Computed values

- Sn<sub>2</sub>Ge<sub>3</sub>SiN<sub>8</sub> (No. 6), +2% biaxial strain in the (001) plane, other dimensions held: GGA-PBE mean nearest-neighbor separation 1.867 Å, minimum distance from Sn to its nearest neighbors 2.008 Å, distance from Sn to its farthest first-shell neighbor 2.124 Å
- W4As3Te2I3 (Pm): PBE+D3(BJ) mean nearest-neighbor separation 2.635 Å, cell parameter a 6.033 Å, b-axis length 3.442 Å, ∠(a, c) of the conventional cell 91.83 °
- Sn<sub>3</sub>Ti<sub>2</sub>O<sub>10</sub> (No. 65), +1.5% shear strain between [001] and [010]: GGA-PBE mean nearest-neighbor separation 2.002 Å, minimum distance from Sn to its nearest neighbors 2.059 Å, distance from Sn to its farthest first-shell neighbor 2.119 Å
- MgZn3O4 (P3m1), -3.6% biaxial strain in the (11-20) plane, other dimensions held: GGA-PBEsol mean nearest-neighbor separation 1.925 Å, minimum distance from Zn to its nearest neighbors 1.927 Å, distance from Zn to its farthest first-shell neighbor 1.948 Å
- V<sub>2</sub>YDyO<sub>8</sub> (No. 82), on the lattice of YInV2O8: GGA-PBEsol mean nearest-neighbor separation 1.818 Å, ⟨d<sub>NN</sub>⟩ (Dy site, 8-fold coordination) 2.322 Å
- hafnium diselenide, 2D sheet, +2% biaxial strain in its plane: GGA-PBEsol mean nearest-neighbor separation 2.671 Å, vertical distance between the top and bottom atoms 3.074 Å, minimum distance from Se to its nearest neighbors 2.671 Å, distance from Se to its farthest first-shell neighbor 2.671 Å
- NiPtCoFe (No. 47), +1.6% uniaxial strain along [001], other dimensions held: GGA-PBEsol mean nearest-neighbor separation 2.544 Å, minimum distance from Co to its nearest neighbors 2.544 Å, distance from Co to its farthest first-shell neighbor 2.598 Å
- GaIn<sub>3</sub>As<sub>4</sub> (No. 160), on the lattice of In3GaP4: r2SCAN meta-GGA mean nearest-neighbor separation 2.485 Å, ⟨d<sub>NN</sub>⟩ (As site, 4-fold coordination) 2.512 Å
- Al<sub>5</sub>P<sub>4</sub>As (No. 160), on the lattice of Ga5P4As: GGA-PBE mean nearest-neighbor separation 2.392 Å, ⟨d<sub>NN</sub>⟩ (Al site, 4-fold coordination) 2.404 Å
- Ti<sub>2</sub>S<sub>3</sub>Se, 2D sheet: r2SCAN meta-GGA mean nearest-neighbor separation 2.438 Å, vertical distance between the top and bottom atoms 2.965 Å, cell parameter a 3.455 Å, b-axis length 5.989 Å, ⟨d<sub>NN</sub>⟩ (Ti site, 6-fold coordination) 2.457 Å
- ZnSnTe<sub>2</sub> (No. 166), on the lattice of PbZnTe2: GGA-PBEsol mean nearest-neighbor separation 2.969 Å, ⟨d<sub>NN</sub>⟩ (Sn site, 6-fold coordination) 3.145 Å
- MnCdSSe (No. 8), -1.5% biaxial strain in the (001) plane, other dimensions held: GGA-PBEsol mean nearest-neighbor separation 2.436 Å, minimum distance from S to its nearest neighbors 2.352 Å, distance from S to its farthest first-shell neighbor 2.520 Å
- zirconium(IV) sulfide (No. 164), -1.5% biaxial strain in the (0001) plane, other dimensions held: PBE+D3(BJ) mean nearest-neighbor separation 2.545 Å, minimum distance from Zr to its nearest neighbors 2.545 Å, distance from Zr to its farthest first-shell neighbor 2.545 Å
- Cu<sub>2</sub>TiZr (No. 8), +1% uniaxial strain along [001], other dimensions held: GGA-PBEsol mean nearest-neighbor separation 2.626 Å, minimum distance from Ti to its nearest neighbors 2.570 Å, distance from Ti to its farthest first-shell neighbor 3.190 Å
- RbAuSe (Cmcm), +1.5% shear strain between [001] and [010]: GGA-PBE mean nearest-neighbor separation 2.803 Å, minimum distance from Rb to its nearest neighbors 3.509 Å, distance from Rb to its farthest first-shell neighbor 4.319 Å
- BiSbBr<sub>6</sub>, 2D sheet: GGA-PBEsol mean nearest-neighbor separation 2.816 Å, vertical distance between the top and bottom atoms 3.303 Å, cell parameter a 7.115 Å, ⟨d<sub>NN</sub>⟩ (Br site, 2-fold coordination) 2.838 Å
- Ni<sub>9</sub>FeMn<sub>2</sub> (No. 65), +2% biaxial strain in the (001) plane, other dimensions held: GGA-PBEsol mean nearest-neighbor separation 2.493 Å, minimum distance from Ni to its nearest neighbors 2.486 Å, distance from Ni to its farthest first-shell neighbor 2.549 Å
- SnSi<sub>3</sub>O<sub>8</sub> (No. 25), +2% uniaxial strain along [001], other dimensions held: GGA-PBE mean nearest-neighbor separation 1.830 Å, minimum distance from Si to its nearest neighbors 1.729 Å, distance from Si to its farthest first-shell neighbor 1.945 Å
- Bi<sub>2</sub>FeSe<sub>4</sub>, 2D sheet, +3% biaxial strain in its plane: DFT-LDA mean nearest-neighbor separation 2.738 Å, vertical distance between the top and bottom atoms 9.571 Å, minimum distance from Fe to its nearest neighbors 2.643 Å, distance from Fe to its farthest first-shell neighbor 2.643 Å
- GeSi<sub>4</sub>C<sub>5</sub> (No. 82), on the lattice of SnSi4C5: GGA-PBEsol mean nearest-neighbor separation 1.931 Å, ⟨d<sub>NN</sub>⟩ (Ge site, 4-fold coordination) 2.011 Å
- Hf<sub>2</sub>SrBaO<sub>6</sub> (No. 44): GGA-PBE (remark: doubtful) mean nearest-neighbor separation 2.204 Å, cell parameter a 5.881 Å, b-axis length 8.283 Å, c-axis length 5.887 Å, ⟨d<sub>NN</sub>⟩ (Hf site, 6-fold coordination) 2.094 Å
- scandium tantalate (No. 115), on the lattice of YTaO4: GGA-PBEsol mean nearest-neighbor separation 2.030 Å, ⟨d<sub>NN</sub>⟩ (Sc site, 4-fold coordination) 2.074 Å
- InSc<sub>2</sub>N<sub>3</sub> (No. 71), +4.5% shear strain between [100] and [010]: GGA-PBEsol mean nearest-neighbor separation 2.226 Å, minimum distance from In to its nearest neighbors 2.270 Å, distance from In to its farthest first-shell neighbor 2.330 Å
- BiSnSbS<sub>4</sub>, 2D sheet: GGA-PBEsol mean nearest-neighbor separation 2.754 Å, vertical distance between the top and bottom atoms 9.895 Å, cell parameter a 3.953 Å, mean first-shell distance ⟨R⟩ for the S site 2.820 Å
- CeC<sub>3</sub>O<sub>6</sub>H<sub>3</sub> (No. 160), +2% biaxial strain in the (0001) plane, other dimensions held: GGA-PBEsol mean nearest-neighbor separation 1.295 Å, minimum distance from C to its nearest neighbors 1.114 Å, distance from C to its farthest first-shell neighbor 1.114 Å
- Ge<sub>2</sub>Ga<sub>2</sub>Te<sub>5</sub> (No. 164), +3% biaxial strain in the (0001) plane, other dimensions held: rev-vdW-DF2 mean nearest-neighbor separation 2.881 Å, minimum distance from Ge to its nearest neighbors 2.942 Å, distance from Ge to its farthest first-shell neighbor 3.015 Å
- ilmenite-type NiMnO<sub>3</sub> (No. 148), -2.4% biaxial strain in the (11-20) plane, other dimensions held: GGA-PBEsol mean nearest-neighbor separation 1.847 Å, minimum distance from Mn to its nearest neighbors 1.830 Å, distance from Mn to its farthest first-shell neighbor 1.925 Å
- GeSb2S4 (R3m), -2.4% biaxial strain in the (0001) plane, other dimensions held: rev-vdW-DF2 mean nearest-neighbor separation 2.636 Å, minimum distance from S to its nearest neighbors 2.495 Å, distance from S to its farthest first-shell neighbor 2.887 Å
- InAl<sub>2</sub>N<sub>3</sub> (No. 71), on the lattice of Sc2InN3: GGA-PBEsol mean nearest-neighbor separation 2.150 Å, ⟨d<sub>NN</sub>⟩ (Al site, 6-fold coordination) 2.227 Å
- GeSi<sub>5</sub>N<sub>8</sub> (No. 6), +2.4% biaxial strain in the (010) plane, other dimensions held: DFT-LDA mean nearest-neighbor separation 1.760 Å, minimum distance from Ge to its nearest neighbors 1.813 Å, distance from Ge to its farthest first-shell neighbor 1.858 Å
- GaAlNP (P3m1), +3% shear strain between [11-20] and [1-100]: GGA-PBE mean nearest-neighbor separation 2.073 Å, minimum distance from Al to its nearest neighbors 2.040 Å, distance from Al to its farthest first-shell neighbor 2.093 Å
- α-nickel monosulfide, +2.4% shear strain between [11-20] and [1-100]: GGA-PBE mean nearest-neighbor separation 2.359 Å, minimum distance from S to its nearest neighbors 2.359 Å, distance from S to its farthest first-shell neighbor 2.397 Å